r²SCAN+rVV10 predicts that triclinic C8H6F3NO (No. 2) has an E_form of -0.55 eV/atom.
r²SCAN predicts that tetragonal La12Fe3In2 (No. 139) has a NN Fe–Fe separation of 2.43 angstrom, a La–Fe nearest-neighbor distance of 3.00 angstrom and a La–In nearest-neighbor distance of 3.32 angstrom.
r²SCAN+rVV10 gives orthorhombic CsMgAuS2 (No. 67) a calculated smallest valence-to-conduction band separation at the same k-point of 2.37 eV and a calculated energy gap including spin-orbit interaction of 2.17 eV.
r²SCAN gives monoclinic Ba3Pt2Ga4 (No. 12) a spectral position of the reflectivity minimum of 400 nm and a reflectance at the dip of 39 %.
r²SCAN gives monoclinic Ta3Nb6Rh (No. 11) a mean Bader charge on tantalum atoms of -0.07 e, a mean Bader charge on niobium atoms of 0.26 e and a mean Bader charge on rhodium atoms of -1.38 e.
r²SCAN gives monoclinic LaZn3Ga2 (No. 12) an interband imaginary permittivity ε″ at 3 eV of 19 and an interband imaginary permittivity ε″ at 5 eV of 7.4.
r²SCAN gives Ca3ScPd4 (P4/mmm) a (ρλ)_max (worst transport axis) of 18.5 ×10⁻¹⁶ Ω m².
r²SCAN predicts that Na2Mg(SeO4)2·2H2O (P-1) has a mean Bader charge on sodium atoms of 0.91 e, a mean Bader charge on magnesium atoms of 1.78 e, a mean Bader charge on hydrogen atoms of 0.64 e, a mean Bader charge on selenium atoms of 2.98 e and a mean Bader charge on oxygen atoms of -1.21 e.
r²SCAN predicts that rhombohedral Ba2Pd6InAs (No. 166) has a DOS at the Fermi level of 0.17 per eV per atom.
r²SCAN predicts that tetragonal Zr2N (No. 141) has a DOS at the Fermi level of 0.41 per eV per atom.
HSE gives monoclinic Ag3PuI2Cl6 (No. 12) a calculated band-gap energy of 0.00 eV.
r²SCAN+U predicts that Ca2MnO4 (Pbam) has a formation energy relative to the convex hull of 46 meV/atom and a D_calc of 4.02 g/cm^3. As measured, Ca2MnO4 (K2NiF4 type, I4/mmm) has a density of 4.067 g/cm³ (powder, 298 K, from measured lattice constants, X-ray density).
r²SCAN+rVV10 predicts that monoclinic SnGe2Se3 (No. 11) has a calculated spin-orbit-corrected direct band-gap energy of 0.85 eV.
r²SCAN shifted to the HSE06 gap predicts that tetragonal GdTm(PO4)2 (No. 119) has a static refractive index n(0) of 1.70, a high-frequency dielectric constant ε∞ of 2.87, a refractive index at 589 nm of 1.71, a static electronic birefringence of 0.065, a birefringence at 589 nm of 0.066 and a V-number of 91.
r²SCAN+U gives monoclinic CrTa2O6 (No. 14) a total magnetic moment per atom of 0.00 μ_B/atom.
GW (G₀W₀@r²SCAN) predicts that trigonal Bi2O2S (No. 164) has a calculated smallest valence-to-conduction band separation at the same k-point of 2.79 eV, a quasiparticle weight at the valence band maximum of 0.76, a quasi-particle pole strength at the conduction band bottom of 0.81, a calculated energy gap including spin-orbit interaction of 1.86 eV and a calculated spin-orbit-corrected direct band-gap energy of 1.99 eV.
r²SCAN+rVV10 predicts that Lu2CCl2 (R-3m) has an electron effective mass m* of 0.51 m0.
r²SCAN predicts that orthorhombic La6Zn5Ga (No. 65) has a 44 component of the elastic stiffness tensor in Voigt notation of 35.7 GPa, a 55 component of the elastic stiffness tensor in Voigt notation of 35.1 GPa and a 66 component of the elastic stiffness tensor in Voigt notation of 16.0 GPa.
r²SCAN+rVV10 predicts that orthorhombic Ba5Ga4Te4S7 (No. 44) has an E_form of -1.60 eV/atom.
r²SCAN predicts that tetragonal HfVN (No. 129) has a mean Bader charge on hafnium atoms of 1.90 e, a mean Bader charge on vanadium atoms of 0.02 e and a mean Bader charge on nitrogen atoms of -1.92 e.
r²SCAN predicts that orthorhombic Ca3Si5 (No. 43) has a spectral position of the reflectivity minimum of 470 nm and a reflectance at the dip of 41 %.
r²SCAN gives tetragonal SrAu5Ga (No. 119) a real part of the dielectric constant at a wavelength of 633 nm of -7.5 and a dielectric loss factor ε″ at 633 nm wavelength of 20.
r²SCAN gives tetragonal Ca2Au3AlGe4 (No. 115) an interband imaginary permittivity ε″ at 3 eV of 19 and an interband imaginary permittivity ε″ at 5 eV of 6.6.
r²SCAN+rVV10 gives Ca3In3SnBi2 (P-62m) a bare intraband plasma frequency ħω_p of 4.16 eV, a minimum Drude plasma frequency over polarization directions of 3.17 eV, a lowest plasmon energy of 11.26 eV, an absorptance averaged over the solar spectrum in the opaque limit of 41 %, a visible transmittance T_vis at a film thickness of 10 nm of 23 % and a width of the hyperbolic frequency range of 0.00 eV.